ZrIn2Ga (I4/mmm), (100) facet, film thickness 4.1 Å by mTASK (remark: doubtful: the run may have ended in a false, metastable or unconverged electronic or spin state) → work function 3.40 eV
Ga2Al3BN6 (R3), Fe substitutional on Ga (FeGa) (site 2 of 2), 1 in every 8 substituted by PBEsol+SOC → net spin moment of the cell 4.997 μB, largest spin moment on one atom 3.676 μB, largest orbital moment on one atom, in size 0.024 μB
zircon-type lutetium orthovanadate, Cd substitutional on Lu (Cd_Lu), 1 in every 8 substituted by PBEsol → substitution energy 8.97 eV
Hf4ZrBN4 (I4/m) by PET-MAD-S 1.6 (machine-learned potential) → volume 12.2 Å³/atom
Ga2AlP2As (Pmm2), Ge substitutional on Al (GeAl) (next to 2 As and 2 P), 1 in every 4 substituted by r2SCAN → lattice constant a 3.930 Å, lattice constant b 3.906 Å, lattice constant c 16.57 Å, mean distance from the doped site to its 4 nearest neighbours 2.445 Å, change in volume per atom 0.268 %
HfCo2Al5 (I4/mmm), Mn substitutional on Co (MnCo), 1 in every 8 substituted by r2SCAN → density of states within about 0.4 eV of the Fermi level 0.361 states/eV per atom, spin polarisation near the Fermi level 1.37 %, net spin moment of the cell 6.196 μB, largest spin moment on one atom 3.319 μB
Ba6Au2Al (Fmmm), (100) surface, 8.5 Å film by PBEsol → density of states within about 0.2 eV of the Fermi level 1.028 states/eV per atom
FeCo3Ga2 (P4/mmm), Mn substitutional on Fe (MnFe), 1 in every 4 substituted by MACE-MPA-0 (machine-learned potential) → substitution energy -0.03 eV
Hg3Mg6Se4S2Te3 (Cm) by PET-OMat-S (machine-learned potential) → volume 29.3 Å³/atom
MgHf5Ir6 (Immm), (001) facet, film thickness 13.0 Å by HSE06 (remark: doubtful) → density of states within about 0.2 eV of the Fermi level 0.543 states/eV per atom
Be4Sn4P4BiSb3 (P1) by r2SCAN → volume 23.9 Å³/atom
Fe2Ni3Cu (P4/mmm), (110) surface, 3.5 Å film by PBEsol+SOC → magnetic moment 1.34 μB/atom
Ti2CoNiSi2 (Pmc2_1) by PBEsol → volume 12.7 Å³/atom
Zr3GeO8 (I-42m), Mn substitutional on Ge (MnGe), 1 in every 4 substituted by r2SCAN → net spin moment of the cell 3 μB, largest spin moment on one atom 2.518 μB
Cu3Sn (P6_3/mmc), Mn substitutional on Cu (MnCu), Mn doping level: 8.33% by PBEsol+DMFT → largest lasting moment of a d shell in the paramagnet 3.354 μB, largest instantaneous moment of a d shell 3.525 μB
Co3Ga4 (R-3m), (0001) facet, film thickness 19.2 Å by PBEsol → surface energy 1.54 J/m2
ordered Zr0.5Ti0.5Si (Pmn2_1), (100) facet, film thickness 5.6 Å by LDA → work function 4.14 eV
alpha-technetium trichloride, Ru substitutional on Tc (RuTc), 1 in every 6 substituted by rVV10 → net spin moment of the cell 1 μB, largest spin moment on one atom 0.386 μB
bismuth fluoride (Cmcm) by HSE06 → formation energy -2.43 eV/atom [experiment: BiF3 (phase not stated): formation enthalpy = -909.2 kJ/mol (298.15 K)]
Ca2NiSn2 (C2/m), As substitutional on Sn (AsSn) (9-fold site), 1 in every 12 substituted by optPBE-vdW → density of states within about 0.4 eV of the Fermi level 0.522 states/eV per atom
In3AlP3Sb (Pm), As substitutional on Sb (AsSb), 1 in every 4 substituted by r2SCAN → substitution energy -0.79 eV
Ti5Pd3 (P4/mmm) by SevenNet-0 (machine-learned potential) (remark: doubtful: it relaxed to a cell whose proportions differ from the given one's by over 8%; without LO-TO splitting) → highest zone-center phonon 248 cm-1
Rh3Cu (I4/mmm), neutral Cu vacancy (VCu), Cu-rich limit, 32-atom supercell by r2SCAN → formation energy 1.49 eV
LaYOs4 (F-43m), Sr substitutional on Y (SrY), 1 in every 4 substituted by PBEsol → substitution energy 1.82 eV
WMo2S3Se3 (P3m1), Ta substitutional on Mo (TaMo) (next to 3 S and 3 Se), 1 in every 8 substituted by HSE06+D3(BJ) → substitution energy -0.57 eV
Sc3IrRh2Sn3 (P-62m), (10-10) facet, film thickness 12.8 Å by TM (remark: doubtful: it includes the strain energy of another functional's geometry) → surface energy 1.73 J/m2
HfTiSi (Pnma), neutral Ti interstitial (Ti_i), supercell size: 24 atoms by r2SCAN → density of states within about 0.4 eV of the Fermi level 0.798 states/eV per atom
CsPb2Cl5 (Immm), (100) facet, film thickness 6.5 Å by HSEsol → computed smallest direct gap 4.064 eV
La8As3Se5 (R-3m) by PBEsol → density of states within about 0.4 eV of the Fermi level 0.476 states/eV per atom
Hf2In4Ga (P4/mbm), (100) facet, film thickness 5.0 Å by PBEsol → density of states within about 0.2 eV of the Fermi level 0.748 states/eV per atom
In3Al2P4As (C2), (100) facet, film thickness 13.6 Å by PBEsol → electron affinity 4.01 eV
CaIr2Sn2 (Cmme), Sr substitutional on Ca (SrCa), 1 in every 6 substituted by MACE-MPA-0 (machine-learned potential) → substitution energy -0.08 eV